Within r²SCAN, against HSE06's band edges, the point defect H_i in Cs2SiI6 [Fm-3m] is found to have a donor CTL below the CB minimum of 0.33 eV, a deepest defect level measured from the nearest band edge of 0.33 eV and a formation energy of H_i⁺ at the VBM of 0.32 eV. The point defect H_i in BeSi3As2 [I-4m2] was studied in r²SCAN, against HSE06's band edges, where its donor CTL below the CB minimum equals 0.37 eV, its E_A − E_V equals 0.74 eV, its deepest defect level measured from the nearest band edge equals 0.37 eV and its formation energy of H_i⁺ at the VBM equals 1.23 eV. Within r²SCAN, against HSE06's band edges, the point defect Cu_Zn in VAlZn2N4 [Pc] is found to have a donor CTL below the CB minimum of 2.78 eV, an E_A − E_V of 1.56 eV, a deepest defect level measured from the nearest band edge of 1.56 eV, a peak emission energy E_em of the defect of 1.62 eV and a classical capture barrier of 2.47 eV. The point defect H_i in AlBeGe2AsTe [P3m1] was studied in r²SCAN+rVV10, against HSE06's band edges, where its donor CTL below the CB minimum equals 0.83 eV, its E_A − E_V equals 0.63 eV, its deepest defect level measured from the nearest band edge equals 0.63 eV and its formation energy of H_i⁺ at the VBM equals 0.81 eV. Within r²SCAN, against HSE06's band edges, the point defect F_i in A-type neodymia (remark: 4f levels left out) is found to have a donor CTL below the CB minimum of 4.02 eV, an E_A − E_V of 1.24 eV and a deepest defect level measured from the nearest band edge of 1.24 eV. The point defect F_i in Al2TeO6 [P321] was studied in r²SCAN, against HSE06's band edges, where its donor CTL below the CB minimum equals 2.70 eV, its deepest defect level measured from the nearest band edge equals 2.37 eV and its E_A − E_V equals 2.37 eV. Interstitial Na in Bi2Ti2O7 [Ima2] was studied in r²SCAN, against HSE06's band edges, where its donor CTL below the CB minimum equals 0.41 eV and its deepest defect level measured from the nearest band edge equals 0.41 eV. Within r²SCAN+rVV10, against HSE06's band edges, interstitial H in InSnI3 [R-3] is found to have a donor CTL below the CB minimum of 1.46 eV, an E_A − E_V of 0.21 eV, a deepest defect level measured from the nearest band edge of 0.21 eV and a formation energy of H_i⁺ at the VBM relative to H2 gas of 1.35 eV.